First-principles data

* ZnGeN2 in R3m, (11-20) surface, 9.7 Å film: r2SCANh calculated smallest direct gap 1.095 eV [experimental value: bulk ZnGeN2 (Pna21): band gap = 3.3 eV (approximate value)]
* MoSeTe in Cm: HSE06@PBE calculated band gap 1.04 eV